First-principles data

Formula  Space group  System  Functional  Result
Ni<sub>6</sub>CoSb  No. 123  neutral point defect V<sub>Ni</sub> (next to 4 Co and 8 Ni), 32-site supercell, all Δμ = 0 relative to the elemental phases  PET-OMat-S (machine-learned potential)  defect formation energy 1.76 eV
SrMgZn2Si2  P-3m1  (11-20) surface, 6.3 Å film  WC  work function 4.03 eV